Calculations on the surface reaction MoF5* + Si* ⟶ MoF4* + SiF* on the Mo(110) slab with harmonic transition-state theory on rev-vdW-DF2 (remark: this method missed its lab check on barriers) yield a base-10 logarithm of the per-site forward rate constant in s⁻¹ at 200 °C and unit coverages of 5.3, a base-10 logarithm of the per-site forward rate constant in s⁻¹ at 300 °C and unit coverages of 6.6, a base-10 logarithm of the per-site forward rate constant in s⁻¹ at 400 °C and unit coverages of 7.6 and a log10 kb (s⁻¹ per site, unit coverages) at 300 °C of -1.1.